DFT results

r²SCAN+rVV10 gives Tl2AgGeCl5 (space group Cmc21) an occupied Ge 4s band center relative to the valence band maximum of -5.94 eV, a per-atom electron population of the occupied Ge(4p) states of 1.5, a per-atom electron population of the occupied Cl(3p) states of 5.4 and an occupied Cl 3p band center relative to the valence band maximum of -2.63 eV.
r²SCAN+rVV10 gives C12H24Cl2CuN4O18Sr2 (space group P-1) a per-atom electron population of the occupied Cu(3d) states of 9.2, an occupied Cu 3d band center relative to the valence band maximum of -2.28 eV, a per-atom electron population of the occupied C(2p) states of 2.1, an occupied C 2p band center relative to the valence band maximum of -5.88 eV, a per-atom electron population of the occupied O(2p) states of 4.9 and an occupied O 2p band center relative to the valence band maximum of -4.01 eV.